First-principles data

1. L12 TiPd3 in Pm-3m: WC Poisson's ratio (Voigt–Reuss–Hill average) 0.292, isotropic aggregate VP 5.723 km/s, vt (polycrystal) 3.104 km/s, Debye temperature from elastic wave velocities 422.1 K
2. cubic calcium zirconate: GGA-PBEsol Poisson's ratio (Voigt–Reuss–Hill average) 0.277, isotropic aggregate VP 8.090 km/s, vt (polycrystal) 4.496 km/s, Debye temperature from elastic wave velocities 622.0 K